Calculated properties

[a mean-field microkinetic model on r2SCAN+rVV10//rev-vdW-DF2 (worse than guessing on published processes)] thermal ALD of TiSi2 on Si/Ti-terminated C54-TiSi2(131) (axes a < b < c) from TiI4, then SiH2Cl2, doses: 10 Pa for 2 s then 100 Pa for 10 s, with 5 s purges (remark: this model missed its lab check; some by-products' volatility is assumed; saturation is unsure, as dense layers rebuild the surface; no growth of TiSi2; that may be false, as this functional puts deposition too far uphill; the outcome rests on a by-product's vapour pressure, which is very unsure): net Si deposition per ALD cycle at 200 °C = 0.00 atoms/nm², net Ti deposition per ALD cycle at 200 °C = 0.00 atoms/nm²
[a mean-field microkinetic model on rev-vdW-DF2 (worse than guessing on published processes)] thermal ALD of Ti5Si3 on Si/Ti-terminated Ti5Si3(0001) from TiF4, then SiH2I2, doses: 10 Pa for 2 s then 100 Pa for 10 s, with 5 s purges (remark: this model missed its lab check; some by-products' volatility is assumed; no growth of Ti5Si3, with solid TiF3 favoured; that may be false, as this functional puts deposition too far uphill): net Si deposition per ALD cycle at 100 °C = 0.00 atoms/nm², net Ti deposition per ALD cycle at 100 °C = 0.00 atoms/nm²